Calculated properties

Formula & Space group & System & Method & Remark & Result \\
\hline
PdBa$_4$ & Pm$\bar{3}$m & - & MACE-MPA-0 (machine-learned potential) & - & bulk modulus 15 GPa \\
N (elemental nitrogen) & R$\bar{3}$c & - & rev-vdW-DF2 & doubtful: two programs disagree under rev-vdW-DF2 & volume 21.0 Å³ per atom \\
FeRh3Al2 & P4/mmm & -2.4% biaxial strain in the (001) plane & PET-OMat-S (machine-learned potential) & - & volume 13.3 Å³ per atom \\
Ni$_4$CoY$_2$Ge$_3$ & P$\bar{4}$m2 & - & PET-OMat-S (machine-learned potential) & - & formation energy -0.58 eV per atom \\